DFT (r2SCAN) gives RbErP2O7 [P21/c, no. 14] a shear elastic modulus of 26.4 GPa, a Young's modulus of 64.2 GPa, a negative ratio of transverse to axial strain of 0.21, a crystallographic density D_x of 4.05 g/cm³, a bulk modulus under hydrostatic loading of 35.2 GPa and an elastic anisotropy index Aᵁ of 1.6. DFT (r2SCAN) gives Ni2IrGe [P4/mmm] a shear elastic modulus of 109 GPa, a Young's modulus of 283 GPa, a negative ratio of transverse to axial strain of 0.30, a crystallographic density D_x of 12.9 g/cm³, a bulk modulus under hydrostatic loading of 237 GPa and an elastic anisotropy index Aᵁ of 0.21. DFT (r2SCAN) predicts that strontium lutetium oxide [Pnma, no. 62] has a shear elastic modulus of 77.7 GPa, a Young's modulus of 196 GPa, a negative ratio of transverse to axial strain of 0.26, a crystallographic density D_x of 8.56 g/cm³, a bulk modulus under hydrostatic loading of 134 GPa and an elastic anisotropy index Aᵁ of 0.13. DFT (r2SCAN) predicts that Pd9Au2In [P4/mmm] has a shear elastic modulus of 44.6 GPa, a Young's modulus of 123 GPa, a negative ratio of transverse to axial strain of 0.38, a crystallographic density D_x of 13 g/cm³, a bulk modulus under hydrostatic loading of 172 GPa and an elastic anisotropy index Aᵁ of 1.5. DFT (r2SCAN) predicts that CaCuV2O7 [P2/c] has a shear elastic modulus of 29.8 GPa, a Young's modulus of 79.7 GPa, a negative ratio of transverse to axial strain of 0.34, a crystallographic density D_x of 3.49 g/cm³, a bulk modulus under hydrostatic loading of 76.6 GPa and an elastic anisotropy index Aᵁ of 2.1. DFT (r2SCAN) gives Mg4Co2In5 [P2/m, no. 10] a shear elastic modulus of 23.8 GPa, a Young's modulus of 62.5 GPa, a negative ratio of transverse to axial strain of 0.31, a crystallographic density D_x of 5.88 g/cm³, a bulk modulus under hydrostatic loading of 54.9 GPa and an elastic anisotropy index Aᵁ of 0.62. DFT (r2SCAN) predicts that BaPd2Ge2 [Cmcm, no. 63] has a shear elastic modulus of 23.8 GPa, a Young's modulus of 62.6 GPa, a negative ratio of transverse to axial strain of 0.31, a crystallographic density D_x of 7.07 g/cm³, a bulk modulus under hydrostatic loading of 52.1 GPa and an elastic anisotropy index Aᵁ of 4.6. DFT (r2SCAN) gives MnRh4Ir [Cmmm, no. 65] a shear elastic modulus of 145 GPa, a Young's modulus of 365 GPa, a negative ratio of transverse to axial strain of 0.26, a crystallographic density D_x of 13.3 g/cm³, a bulk modulus under hydrostatic loading of 251 GPa and an elastic anisotropy index Aᵁ of 0.39. r²SCAN+rVV10 predicts that BaCoP [P4/nmm] has a shear elastic modulus of 18.2 GPa, a Young's modulus of 46.5 GPa, a negative ratio of transverse to axial strain of 0.28, a crystallographic density D_x of 5.15 g/cm³, a bulk modulus under hydrostatic loading of 32.2 GPa and an elastic anisotropy index Aᵁ of 9.5. r²SCAN+rVV10 gives VSbS4 [C2/m] a shear elastic modulus of 26.5 GPa, a Young's modulus of 64.8 GPa, a negative ratio of transverse to axial strain of 0.22, a crystallographic density D_x of 3.94 g/cm³, a bulk modulus under hydrostatic loading of 27.0 GPa and an elastic anisotropy index Aᵁ of 5.6. DFT (r2SCAN) gives LaYIr2P2O2 [P4mm] a shear elastic modulus of 60.0 GPa, a Young's modulus of 156 GPa, a negative ratio of transverse to axial strain of 0.30, a crystallographic density D_x of 8.90 g/cm³, a bulk modulus under hydrostatic loading of 120 GPa and an elastic anisotropy index Aᵁ of 1.3. DFT (r2SCAN) gives Ga8SbAs7 [F-43m, no. 216] a shear elastic modulus of 45.3 GPa, a Young's modulus of 111 GPa, a negative ratio of transverse to axial strain of 0.23, a crystallographic density D_x of 5.32 g/cm³, a bulk modulus under hydrostatic loading of 69.1 GPa and an elastic anisotropy index Aᵁ of 0.41.